Simulation summary

DFT-r2SCAN run on Sc4RuIr2Sn (R-3m), 193Ir Mössbauer spectrum finished: Ir quadrupole splitting = -0.28 mm/s, electric field gradient (EFG) V_zz at iridium nuclei = -1.81 ×10²¹ V/m², asymmetry parameter η of the Ir EFG tensor = 0.00
r2SCAN with spin–orbit coupling run on Mn₂Co₄Zn₂C (I4/mmm) finished: zinc orbital moment m_orb for S ∥ a = -0.002 μ_B
r2SCAN+U shifted to the HSE06 gap run on KMn(PO4)2 (P-1) finished: 589 nm absorption coefficient due to k-conserving transitions = 14 per μm
r2SCAN with spin–orbit coupling run on SrMnAgP (P4/nmm) finished: magnetocrystalline anisotropy K = 0.15 MJ/m³, magnetic anisotropy ΔE = 0.082 meV per magnetic atom
r2SCAN+rVV10 with HSE06 band edges run on Bi(011̄5) contact to Pb₂ZrTiO₆(110) [perovskite (100)] (remark: this method failed a lab check: a barrier's change between two metals on one substrate) finished: n-type SBH = 1.10 eV, p-type SBH = 2.01 eV
DFT-r2SCAN run on D03-ordered Fe₃Al finished: a* = -2, CIE 1976 b* coordinate = 7, chroma in the CIE L*a*b* colour space = 7
DFT-r2SCAN run on ScMn₂ (Cmcm) finished: Curie temperature T_C = 858 K, mean-field ordering temperature = 1650 K, Weiss temperature = -1180 K
HSE06 with spin–orbit coupling run on C₉H₉Br₂CuN₂ (C2/m), p-type carriers (remark: The holes are so heavy that they may hop rather than move in bands, which the calculation assumes) finished: S (900 K, doping 1e+18 cm⁻³) = -161 μV/K
r2SCAN with spin–orbit coupling run on MgCd₄Te₅ (I4̄m2) finished: intrinsic thermopower at 600 K with a scattering rate proportional to the density of states = -1057 μV/K
DFT-r2SCAN run on Sr₂Zn₂O₂SeS (P3m1) finished: m* (hole polaron) = 1.9 m_e
r2SCAN with spin–orbit coupling run on Ge₅Te₄Se (I4/mmm), conduction electrons (remark: The undoped crystal's own electrons and holes change the coefficient by 10 μV/K or more up to 10¹⁹ per cm³ at 300 K, up to 10²⁰ at 600 K and up to 10²⁰ at 900 K, and the second set's often at heavier doping and lower temperature too. Those values, of which some even have their sign reversed, hang on the gap, and on giving electrons and holes the same relaxation time. r2SCAN usually makes a gap too narrow. HSE06 gives these bands a gap of 0.25 eV) finished: (PF/τ)_max (600 K) = 120 ×10¹⁰ W/(m K² s), (PF/τ)_max (900 K) = 220 ×10¹⁰ W/(m K² s)
r2SCAN+rVV10 run on K₃AuO(100)/Cu₂ZnGeS₄(001) interface finished: work of separation = 1.30 J/m², shortest nearest-neighbor distance across the interface = 1.89 Å, interface dipole = -2.47 eV
DFT-r2SCAN run on Hf₃IrCu₂ (P3̄m1), 193Ir Mössbauer spectrum finished: Ir quadrupole splitting = 0.89 mm/s, electric field gradient (EFG) V_zz at iridium nuclei = 5.78 ×10²¹ V/m², asymmetry parameter η of the Ir EFG tensor = 0.00
DFT-r2SCAN run on BaPdPtAl2 (P4/nmm) finished: electric field gradient (EFG) V_zz at platinum nuclei = -11.6 ×10²¹ V/m², asymmetry parameter η of the Pt EFG tensor = 0.00
DFT-r2SCAN run on BaSr4Au2 (P21/m) finished: magnetization M = 0.00 Bohr magnetons per atom
r2SCAN+rVV10 with dielectric-dependent hybrid r2SCAN band edges run on F-43m SiGe(110) on I-42d CuAlSe2(110) (remark: not checked against measurements) finished: conduction band offset ΔE_c (positive if lower in the substrate) = -0.40 eV
r2SCAN+rVV10 run on LaAu3(CN)6·3H2O (P63/mcm), 197Au Mössbauer spectrum finished: Au quadrupole splitting = -8.71 mm/s, electric field gradient (EFG) V_zz at gold nuclei = -81.8 ×10²¹ V/m², asymmetry parameter η of the Au EFG tensor = 0.14
r2SCAN+rVV10 run on cubic ZnS(110)/SiGe(110) interface, coincidence cell 2 (remark: this method missed its lab check) finished: conduction band offset ΔE_c (positive if lower in the substrate) = 0.22 eV
DFT-r2SCAN run on Ba₂AuZnGe₂ (P6̄m2), 197Au Mössbauer spectrum finished: Au quadrupole splitting = 3.50 mm/s, electric field gradient (EFG) V_zz at gold nuclei = 33.0 ×10²¹ V/m², asymmetry parameter η of the Au EFG tensor = 0.00
r2SCAN with spin–orbit coupling run on LiNb₃O₈ (P2₁/c), p-type carriers (remark: The holes are so heavy that they may hop rather than move in bands, which the calculation assumes) finished: S (300 K, doping 1e+21 cm⁻³) = 125 μV/K
r2SCAN+U run on AgCuNiF₆ (P3̄1c), at 300 K finished: median mean free path of heat-carrying phonons = 9.2 nm, median v_g of heat-carrying phonons = 1.8 km s⁻¹, thermal-conductivity-weighted median phonon lifetime = 4.8 ps
r2SCAN+rVV10 run on Pd₃PtIn₂Te₆ (P3̄m1) finished: electric field gradient (EFG) V_zz at platinum nuclei = 6.93 ×10²¹ V/m², asymmetry parameter η of the Pt EFG tensor = 0.00
r2SCAN with spin–orbit coupling run on Ba₄MgSi₂N₆ (Fddd) finished: equilibrium electron-hole pair density of the undoped crystal at 900 K = 2.6e+15 per cm³
HSE06 with spin–orbit coupling run on Se (C222₁) finished: a-axis Seebeck coefficient α_a (undoped, T = 900 K) = -94 μV/K, S_b (undoped, 900 K) = 89 μV/K